Simulation summary

crystal  case  method  remark  result
otherwise clean Si(001)-(2×1) surface  reaction SiCl3* → SiCl2* + Cl* (decomposition of an adsorbed fragment; the group's Cl moves to a surface Si atom that is two bonds from its site, and its Si atom bonds to a surface Si atom that is two bonds from its site) at the two atoms of one dimer (Si-SiCl3 and Si-Cl), lateral cell area of 2.36 nm²  transition-state theory on r²SCAN+rVV10  this method missed its lab check on barriers; a state with two lone dangling bonds may have a lower, spin-polarized form  log10 of the rate constant of crossing the barrier in s⁻¹ (400 °C) 6.4; log10 of the rate constant of crossing the barrier in s⁻¹ (600 °C) 7.9; log10 of the rate constant of crossing the barrier in s⁻¹ (800 °C) 8.9; log10 of the rate constant of crossing the barrier in s⁻¹ (1000 °C) 9.5
α-cristobalite SiO2(101) slab bearing 4.9 NH2 groups per square nanometer of surface  reaction N-H* + Si2Cl6 → N-Si(SiCl3)Cl2* + HCl (first ligand exchange; SiCl3 = trichlorosilyl), lateral cell area of 1.63 nm²  transition-state theory on rev-vdW-DF2//r²SCAN+rVV10  r2SCAN+rVV10 missed its lab check on barriers; a higher saddle may lie on the way; the products lie above the transition state; the surface is metastable, as it has a lower form  log10 of the rate constant of crossing the barrier in s⁻¹ (from the adsorbed state, 400 °C) 10.8